crystal, space group, system, theory, result
AuSnF8, P-1, without spin polarization, DFT (PBE), volume 18.3 Å³ per atom
Eu3Pt3Si2P, P-62m, -, r2SCAN+rVV10, density 9.93 g/cm³; energy above competing phases 59 meV/atom; cohesive energy 5.45 eV/atom; states at Fermi level 0.92 per eV per atom
CsIr2SnSb, I4mm, -, r2SCAN meta-GGA, volume 28.6 Å³ per atom
PrCu2O4, C2/c, -, DFT (PBE), density 6.48 g/cm³; energy above competing phases -50 meV/atom; states at Fermi level 0.12 per eV per atom